First-principles data

1. PSSe₃Y [P1̄, No. 2]: r²SCAN+rVV10 layer thickness between outermost nuclei 5.53 Å, layer spacing in the crystal 7.13 Å, shortest contact between layers 3.65 Å
2. YPSe2S2 [P-1]: r²SCAN+rVV10 layer thickness between outermost nuclei 5.57 Å, layer spacing in the crystal 7.05 Å, shortest contact between layers 3.65 Å
3. tantalum triselenide [Pmmn, No. 59]: r²SCAN+rVV10 layer thickness between outermost nuclei 3.99 Å, layer spacing in the crystal 6.64 Å, shortest contact between layers 3.65 Å
4. AuSnSe4 [C2/m]: r²SCAN+rVV10 layer thickness between outermost nuclei 3.08 Å, layer spacing in the crystal 5.30 Å, shortest contact between layers 2.98 Å
5. CrMnS₄ [P2/m, No. 10]: r²SCAN+rVV10 layer thickness between outermost nuclei 2.74 Å, layer spacing in the crystal 5.33 Å, shortest contact between layers 3.32 Å
6. PtSe₆V₂ [C2/m, No. 12]: r²SCAN+rVV10 layer thickness between outermost nuclei 3.77 Å, layer spacing in the crystal 6.11 Å, shortest contact between layers 3.51 Å
7. CoNb₂Se₆ [C2/m, No. 12]: r²SCAN+rVV10 layer thickness between outermost nuclei 3.77 Å, layer spacing in the crystal 6.25 Å, shortest contact between layers 3.52 Å
8. Co2PtSe6 [C2/m]: r²SCAN+rVV10 layer thickness between outermost nuclei 2.85 Å, layer spacing in the crystal 5.55 Å, shortest contact between layers 3.42 Å
9. AlSe₂ [C2/m, No. 12]: r²SCAN+rVV10 layer thickness between outermost nuclei 3.25 Å, layer strain when freed 0.0 %, layer spacing in the crystal 5.64 Å, shortest contact between layers 3.35 Å
10. V3Te2 [I4/mmm]: r²SCAN+rVV10 layer thickness between outermost nuclei 5.59 Å, layer strain when freed 0.0 %, layer spacing in the crystal 8.94 Å, shortest contact between layers 4.10 Å
11. zirconium ditelluride [P6₃mc, No. 186]: r²SCAN+rVV10 layer thickness between outermost nuclei 3.53 Å, layer strain when freed 0.2 %, layer spacing in the crystal 6.88 Å, shortest contact between layers 4.05 Å
12. C₈H₇CdFO₆ [P1̄, No. 2]: r²SCAN+rVV10 layer thickness between outermost nuclei 12.12 Å, layer spacing in the crystal 10.25 Å, shortest contact between layers 2.37 Å
13. DyH₆O₆P₃ [C2/m, No. 12]: r²SCAN+rVV10 layer thickness between outermost nuclei 6.73 Å, layer spacing in the crystal 5.84 Å, shortest contact between layers 2.44 Å
14. MnSe₅ [P2/m, No. 10]: r²SCAN+rVV10 layer thickness between outermost nuclei 2.98 Å, layer strain when freed -0.5 %, layer spacing in the crystal 5.90 Å, shortest contact between layers 3.56 Å
15. CrTe₄Ti [P2/m, No. 10]: r²SCAN+rVV10 layer thickness between outermost nuclei 3.46 Å, layer spacing in the crystal 6.81 Å, shortest contact between layers 3.99 Å
16. Ag₂Br₆Zr [R3̄, No. 148]: r²SCAN+rVV10 layer thickness between outermost nuclei 3.15 Å, layer strain when freed 0.0 %, layer spacing in the crystal 6.18 Å, shortest contact between layers 3.82 Å
17. cadmium chloride [P3̄m1, No. 164]: r²SCAN+rVV10 layer thickness between outermost nuclei 2.89 Å, layer strain when freed -0.2 %, layer spacing in the crystal 5.83 Å, shortest contact between layers 3.69 Å
18. CoSBr [Pmmn]: r²SCAN+rVV10 layer thickness between outermost nuclei 5.37 Å, layer spacing in the crystal 7.90 Å, shortest contact between layers 3.77 Å
19. SbSe₆Te₂ [C2/m, No. 12]: r²SCAN+rVV10 layer thickness between outermost nuclei 3.35 Å, layer spacing in the crystal 6.24 Å, shortest contact between layers 3.62 Å
20. Br₄InSc [C2/m, No. 12]: r²SCAN+rVV10 layer thickness between outermost nuclei 3.16 Å, layer spacing in the crystal 5.93 Å, shortest contact between layers 3.67 Å
21. C₁₀H₈Br₂CdN₂ [Pban, No. 50]: r²SCAN+rVV10 layer thickness between outermost nuclei 4.10 Å, layer spacing in the crystal 6.24 Å, shortest contact between layers 2.68 Å
22. C₁₆H₁₀O₁₀Zn₂ [P1̄, No. 2]: r²SCAN+rVV10 layer thickness between outermost nuclei 11.32 Å, layer spacing in the crystal 11.65 Å, shortest contact between layers 1.66 Å
23. ClLuSe [Pmmn, No. 59]: r²SCAN+rVV10 layer thickness between outermost nuclei 5.66 Å, layer spacing in the crystal 7.50 Å, shortest contact between layers 3.79 Å
24. BaPb2(CO3)2F2 [R-3m]: r²SCAN+rVV10 layer thickness between outermost nuclei 5.55 Å, layer strain when freed -1.1 %, layer spacing in the crystal 7.72 Å, shortest contact between layers 3.20 Å
25. nickel silicate hydroxide [P31m, No. 157]: r²SCAN+U+rVV10 layer thickness between outermost nuclei 5.24 Å, layer strain when freed 0.4 %, layer spacing in the crystal 7.19 Å, shortest contact between layers 2.04 Å
26. PtS₆V₂ [C2/m, No. 12]: r²SCAN+rVV10 layer thickness between outermost nuclei 3.52 Å, layer spacing in the crystal 5.78 Å, shortest contact between layers 3.36 Å
27. MoTe₆Ti₂ [C2/m, No. 12]: r²SCAN+rVV10 layer thickness between outermost nuclei 3.56 Å, layer strain when freed 0.0 %, layer spacing in the crystal 6.99 Å, shortest contact between layers 4.04 Å
28. AsO₃Y [R3̄, No. 148]: r²SCAN+rVV10 layer thickness between outermost nuclei 4.70 Å, layer strain when freed -0.7 %, layer spacing in the crystal 5.37 Å, shortest contact between layers 3.28 Å
29. Bi₂CNb₂ [R3̄m, No. 166]: r²SCAN+rVV10 layer thickness between outermost nuclei 7.03 Å, layer strain when freed -0.2 %, layer spacing in the crystal 10.85 Å, shortest contact between layers 4.29 Å
30. CeSSe₂ [P2₁/m, No. 11]: r²SCAN+rVV10 layer thickness between outermost nuclei 6.20 Å, layer spacing in the crystal 9.28 Å, shortest contact between layers 3.95 Å
31. potassium pyruvate [P2₁/c, No. 14]: r²SCAN+rVV10 layer thickness between outermost nuclei 10.72 Å, layer spacing in the crystal 10.62 Å, shortest contact between layers 2.44 Å
32. TiP2S6 [R3]: r²SCAN+rVV10 layer thickness between outermost nuclei 3.21 Å, layer strain when freed 0.3 %, layer spacing in the crystal 6.36 Å, shortest contact between layers 3.68 Å